Mg3CdO4 (space group No. 156) by SevenNet-0 (machine-learned potential) (remark: doubtful: the cell and its end members may not have kept one structure) → mixing enthalpy with respect to P63mc CdO and P63mc MgO 27.40 meV per atom